When the surface reaction MoOCl4* + SiI3* → MoOCl3* + SiClI3* on the mixed Mo/Si-terminated (110) surface of tetragonal MoSi2 is calculated with optB88-vdW//rev-vdW-DF2 (remark: the same calculation in rev-vdW-DF2 missed its lab check; close to its periodic image, so may depend on the cell's size), the activation barrier from the separately adsorbed reactants is 0.91 eV.
We ran r2SCAN+rVV10//rev-vdW-DF2 on the surface reaction MoO2Br2_ads + H_ads → MoO2Br_ads + HBr_ads on Si-terminated Mo5Si3(110) (remark: the same calculation in rev-vdW-DF2 missed its lab check; a much lower path may exist) and found that its activation barrier from the separately adsorbed reactants is 2.35 eV.
When the reaction Ru(EtCp)2* + O* → Ru(EtCp)* + cyclo[C(CH2CH3)(O)CHCHCHCH]* on Ru(10-15) precovered with 5.9 O per nm² (1.69 nm² cell) is calculated with rev-vdW-DF2 (remark: this method missed its lab check on clean surfaces' barriers; the layer rearranges into a higher form than its reference, and a lower one may exist; an adsorbate's ring lies on the surface, and has nearly left its metal; an adsorbed state may be short-lived; the search may have missed a lower arrangement of the layer; only an estimate, as no saddle converged), the activation barrier from the separately adsorbed reactants is 2.25 eV.
When the reaction CHCHCCHCH* + O* → CHCHCCHC* + OH* on Ir(100) is calculated with optB88-vdW//rev-vdW-DF2 (remark: the same calculation in rev-vdW-DF2 missed its lab check; a lower minimum lies just before the saddle), the activation barrier from the separately adsorbed reactants is 0.71 eV.
When the Rh(CH2CHCH2)3* + O* → Rh(CH2CHCH2)2* + CH2CHCH2O* step on the (111) surface of Rh is calculated with rev-vdW-DF2 (remark: this method missed its lab check; a lower path, on which other bonds change too, may exist; the barrier may be far too high, as the path may not begin at the reactant's lowest pose; only an estimate, as no saddle converged), the activation barrier from the separately adsorbed reactants is 0.72 eV.
We ran RPBE//rev-vdW-DF2 on the CHCHCHCHCHO* + O* → CHCHCHCHCO* + OH* step on the (111) surface of Pt and found that its activation barrier from the separately adsorbed reactants is 1.23 eV.
When the reaction SiCH3* + H* → CH4* + Si* on W(110) is calculated with RPBE//rev-vdW-DF2 (remark: only an estimate, as no saddle converged), the activation barrier from the separately adsorbed reactants is 1.91 eV.
We ran optB88-vdW//rev-vdW-DF2 on the MoO2(CH3)I* + H* → MoO2I* + CH4* step on the (111) surface of Mo (remark: the same calculation in rev-vdW-DF2 missed its lab check) and found that its activation barrier from the separately adsorbed reactants is 0.86 eV.
When the reaction HfCp2(NH)* + H* → HfCp(NH)* + CpH* on Hf/N-terminated HfN(100) is calculated with optB88-vdW//rev-vdW-DF2 (remark: the same calculation in rev-vdW-DF2 missed its lab check; an adsorbate's ring lies on the surface, and has nearly left its metal; the saddle is only one stage's, and another may be higher; the barrier may be far too high, as the path may not begin at the reactant's lowest pose; DFT didn't follow the whole path), the activation barrier from the separately adsorbed reactants is 2.01 eV.
We ran RPBE//rev-vdW-DF2 on MeC(NMe)2* + H2O2* → MeC(NMe)(NHMe)* + OOH* on Co(0001) (HMe-amd: N,N'-dimethylacetamidine, Me-amd: N,N'-dimethylacetamidinate) (remark: a reactant or product has no intact minimum) and found that its activation barrier from the separately adsorbed reactants is 0.44 eV.
We ran optB88-vdW//rev-vdW-DF2 on the reaction Ni(tmeda)Cl2* + H* → Ni(tmeda)Cl* + HCl* on Ni/Si-terminated NiSi(111) precovered with 2.6 H per nm² (1.54 nm² cell, tmeda: tetramethylethylenediamine) (remark: the same calculation in rev-vdW-DF2 missed its lab check on clean surfaces' barriers; an adsorbed state may be short-lived; the layer rearranges into a higher form than its reference, and a lower one may exist) and found that its activation barrier from the separately adsorbed reactants is 1.30 eV.
When the reaction Ti(N(CH3)2)3(Cp)* + H* → Ti(N(CH3)2)3* + CpH* on Si/Ti-terminated C54-TiSi2(131) (axes a < b < c) is calculated with rev-vdW-DF2 (remark: this method missed its lab check; an adsorbate's ring lies on the surface, and has nearly left its metal; only an estimate, as no saddle converged), the activation barrier from the separately adsorbed reactants is 0.36 eV.